Calculated properties

Formula & Space group & System & Theory & DOS within ~0.2 eV of EF [states/eV per atom] \\
\hline
V₄Mo & R-3m, no. 166 & at p = 4 GPa & r2SCAN meta-GGA & 1.342 \\